Computed values

Calculations on the O self-interstitial (O_i) in orthorhombic Ca2ZrO4 in Pbam (in the growth that favours it most) with r²SCAN with HSE06 band edges (remark: further charges may be stable) yield a defect formation energy E^f for a mid-gap Fermi level of 1.02 eV. With r²SCAN, we obtain for the (101) facet of tetragonal WBe12 in I4/mmm (terminated by Be over 4 Be) a WF of 4.8 eV. Calculations on the (001) facet of α-calcium borohydride in Fddd (terminated by 2 H over BH2, from the bulk band edges) with r²SCAN yield an ionization potential (IP) of 7.8 eV. With r²SCAN, we obtain for the (0001) surface of rhombohedral K2Sn2O3 in R-3m (ending in half a plane of K over Sn, from the bulk band edges) an ionization potential (IP) of 2.6 eV. With r²SCAN, we obtain for a substitutionally disordered alloy of MnAl0.75Ga0.25 in P4/mmm a formation energy of -0.3 eV atom⁻¹. Calculations on a missing Si atom (v_Si) in monoclinic SrTiSiO5 in C2/c with r²SCAN with HSE06 band edges yield a (+1/-2) charge transition level above the VBM of 2.02 eV, a (+1/-2) charge transition level below the CBM of 2.50 eV, a (-2/-4) charge transition level above the VBM of 2.07 eV and a (-2/-4) charge transition level below the CBM of 2.45 eV. With RPA+ on r²SCAN's orbitals, we obtain for Al migration by the interstitial mechanism in ZnO (wurtzite, charge +3) (remark: In r2SCAN a form with the displaced host atom further from the guest, or the host further rearranged, lies up to 0.3 eV below the lowest compact form; this method missed its lab check) a migration energy barrier E_m within the (0 0 1) plane of 1.70 eV. With r²SCAN with HSE06 band edges, we obtain for S on O's site in orthorhombic-I ZrO2 in Pbca (site 8c at 0.13 0.71 0.37, in the growth that favours it most) (remark: further charges may be stable) a defect formation energy E^f for a mid-gap Fermi level of 2.10 eV. Calculations on the O-Si pair (O_N–Si_N) in beta-silicon nitride with HSE yield an E_b (positive = bound) for (O_N-Si_N)[+2] from O_N[+1] + Si_N[+1] of -0.68 eV and an E_b (positive = bound) for (O_N-Si_N)[0] from O_N[+1] + Si_N[-1] of 0.73 eV. With r²SCAN+rVV10, we obtain for Cr2Te2IBr in Pmm2 a Cr-projected spin moment magnitude from a calculation with spin-orbit coupling of 3.13 μ_B, a Te-projected spin moment magnitude from a calculation with spin-orbit coupling of 0.22 μ_B and a total spin moment M_spin with spin–orbit coupling (SOC) of 6.09 μB per formula unit. Calculations on the (0001) facet of hexagonal BaPt5 in P6/mmm (terminated by a half layer of BaPt2 over 3 Pt) with r²SCAN yield a surface energy γ of 1.8 J/m^2. Calculations on the (110) facet of orthorhombic yttrium orthoaluminate in Pnma (terminated by O over a half layer of O and Y) with r²SCAN yield a shift of the outer O atoms toward the vacuum, relative to the slab midplane of -0.15 angstrom. With DD-RSH-CAM, we obtain for a missing Ba atom (v_Ba) in monoclinic Ba2TiOF6 in Cc (site 4a at 0 0.12 0) a (-1/-2) charge transition level above the VBM of 3.82 eV and a (-1/-2) charge transition level below the CBM of 4.94 eV. Calculations on Al vacancy in wurtzite AlN in P63mc with r²SCAN with HSE06 band edges yield a 300 K emission peak width (FWHM) for capture of a CBM electron by the -2 charge state of 0.57 eV. Calculations on the (100) surface of SrPtSi in P213 (ending in Pt over Sr) with r²SCAN yield a direction-averaged surface stress (tensile positive) of 0.4 N/m. With r²SCAN with HSE06 band edges, we obtain for a Se-on-S antisite defect (Se_S) in orthorhombic Cu2SiSeS2 in Imm2 (in the growth that favours it most) a formation energy at the VBM for charge state 0 of 0.12 eV. Calculations on the (100) facet of orthorhombic iodic acid in P212121 (terminated by O over H, I and O) with r²SCAN+rVV10 yield a surface energy γ of 0.4 J/m^2. With PBE0, we obtain for the N-Si pair (N_O–Si_Ga) in monoclinic gallium oxide (remark: the host may rearrange around N_O–Si_Ga(+6); N_O–Si_Ga(+6) may not be converged; N_O–Si_Ga(+5) is lower with its parts further apart; N_O–Si_Ga(+5) has rearranged away from the named sites; the host may rearrange around N_O–Si_Ga(+5); N_O–Si_Ga(+5) may not be converged) a (+6/+5) charge transition level above the VBM of 0.89 eV. Calculations on the (131) facet of orthorhombic LaCuGe2 in Cmcm (terminated by Cu over Ge) with r²SCAN yield a surface energy γ of 0.9 J/m^2. With r²SCAN with HSE06 band edges, we obtain for Tb at the Li position (Tb_Li) in hexagonal LiMg2RuH7 in P63/mmc (remark: further charges may be stable) an unpaired electron count excluding 4f shells at charge +2 of 0.00, an unpaired electron count excluding 4f shells at charge +1 of 1 and an unpaired electron count excluding 4f shells at charge 0 of 2. With r²SCAN+U, we obtain for the (111) facet of double perovskite barium nickel tungstate (terminated by a half layer of Ni over BaO3, from the bulk band edges) an ionization potential (IP) of 4.9 eV. Calculations on the (130) facet of orthorhombic SrCaMgSbP in Cmc21 (terminated by Ca over Mg) with r²SCAN+rVV10 yield a shift of the outer Ca atoms toward the vacuum, relative to the slab midplane of -0.16 angstrom. With r²SCAN, we obtain for the (100) surface of LuAlO3 in Pnma (ending in 2 O over Lu) an energy of occupied surface states above the valence band maximum of 0.50 eV, an energy of the lowest unoccupied surface state below the CBM of 2.33 eV and a direction-averaged surface stress (tensile positive) of 1.5 N/m. With r²SCAN, we obtain for the (110) facet of tetragonal Mo5Ge3 in I4/mcm (terminated by a half layer of Ge over 2 Mo) a WF of 4.7 eV. With r²SCAN+rVV10 with HSE06 band edges, we obtain for vanadium at the Cd position in tetragonal Cd4BeSe5 in I-4 a PL FWHM (300 K, hole capture, initial charge 0) of 0.36 eV. Calculations on the (001) facet of orthorhombic ZrRhSi in Pnma (terminated by Zr over Si) with r²SCAN yield a WF of 3.5 eV. With r²SCAN, we obtain for the (0001) facet of trigonal Sr2Ni3CuSi2 in P3m1 (terminated by a half layer of Sr over Cu) a WF of 2.7 eV. With r²SCAN, we obtain for the (001) facet of tetragonal KNaGdNbO5 in P4/nmm (terminated by a half layer of K over O, from the bulk band edges) an ionization potential (IP) of 3.8 eV. With HSE, we obtain for a substitutionally disordered alloy of V1.5In0.5O3 in C2/c a computed band gap of 2.4 eV. Calculations on a substitutionally disordered alloy of Ba0.5Sr1.5CuO3 in Immm with r²SCAN yield an average barium–oxygen nearest-neighbour (NN) separation of 2.70 angstrom and an average strontium–oxygen nearest-neighbour (NN) separation of 2.62 angstrom. With r²SCAN, we obtain for the (001) surface of SmCoGa5 in P4/mmm (ending in 2 Ga over Co and, on the other side, ending in SmGa over 2 Ga) an averaged surface energy E_surf of 1.09 J/m^2 and a mean tensile surface stress averaged over in-plane directions of 1.8 N/m. Calculations on interstitial H in BaTa2O6 in P-31m with DD-RSH-CAM yield a (+1/-1) charge transition level above the VBM of 5.44 eV and a (+1/-1) charge transition level below the CBM of 2.19 eV.